DFT results

Calculations on amorphous Zr41Si11N48 with one added La atom (initially placed in the largest voids and relaxed, averaged over sites) with RPBE on r2SCAN geometries (remark: the same calculation in r2SCAN missed its lab check; a learned potential made the glass; other atoms move most in some hops; an estimate, as the glass settled further at some sites; single hops understate the barrier to diffusion) yield a saddle-point solution energy of the lowest-barrier hop vs. bulk La of 1.61 eV.